## reaction Mo((CH3)3CN)2(N(CH3)2)2(g) + 6 O2(g) → Mo(s) + 12 CO(g) + 15 H2(g) + 2 N2(g)
ωB97M-V with measured sublimation enthalpies results
remark: this method missed its lab check
reaction enthalpy at 298 K: -12.20 eV

## reaction 1/2 [RuF5]2(g) + 5/2 H2(g) → Ru(s) + 5 HF(g)
ωB97M(2) with measured sublimation enthalpies results
remark: the same calculation in ωB97M-V missed its lab check
reaction enthalpy at 298 K: -4.51 eV

## reaction 1/2 [RhCl(PF3)2]2(g) + 1/4 N2H4(g) → Rh(s) + 2 PF3(g) + 1/4 N2(g) + HCl(g)
ωB97M(2) with measured sublimation enthalpies results
remark: the same calculation in ωB97M-V missed its lab check
reaction enthalpy at 298 K: 0.85 eV

## reaction IrCp(CO)2(g) + 1/6 (CH3)3CNH2(g) → Ir(s) + CpH(g) + 1/6 CH3CCH(g) + 1/6 HCN(g) + 2 CO(g)
CCSD(T) with measured sublimation enthalpies results
reaction enthalpy at 298 K: 1.72 eV

## reaction MoO2Cl2(g) + 5 SiH3CH3(g) → MoSi2(s) + SiCl2(g) + 2 SiO(g) + 15/2 H2(g) + 5 CH3(g)
ωB97M(2) with measured sublimation enthalpies and rev-vdW-DF2's formation energy of the solid results
remark: the same calculation in ωB97M-V missed its lab check
reaction enthalpy at 298 K: 11.16 eV

## reaction Ni(Me-amd)2(g) + 2/3 Si3H8(g) → NiSi2(s) + HMe-amd(g) + CH3NCCH2(g) + CH2NH(g) + 8/3 H2(g), HMe-amd: N,N'-dimethylacetamidine, Me-amd: N,N'-dimethylacetamidinate
ωB97M-V with measured sublimation enthalpies and rev-vdW-DF2's formation energy of the solid results
remark: this method missed its lab check
reaction enthalpy at 298 K: -0.36 eV

## reaction 2 Ni(EtCp)2(g) + SiCl4(g) + 4 H2(g) → Ni2Si(s) + 4 EtCpH(g) + 4 HCl(g), EtCpH: 1-ethylcyclopentadiene
ωB97M(2) with measured sublimation enthalpies and rev-vdW-DF2's formation energy of the solid results
remark: the same calculation in ωB97M-V missed its lab check
reaction enthalpy at 298 K: 1.72 eV

## reaction Ir(acac)3(g) + Al(CH3)3(g) → IrAl(s) + 6 C2H4(g) + 6 CO(g) + 3 H2(g), acac: acetylacetonate
ωB97M-V with measured sublimation enthalpies and rev-vdW-DF2's formation energy of the solid results
remark: this method missed its lab check
reaction enthalpy at 298 K: 6.71 eV

## reaction TiCpCl3(g) + 7/6 Si3H8(g) → TiSi2(s) + CpH(g) + 3/2 SiCl2(g) + 25/6 H2(g)
ωB97M-V with measured sublimation enthalpies and rev-vdW-DF2's formation energy of the solid results
remark: this method missed its lab check
reaction enthalpy at 298 K: 1.36 eV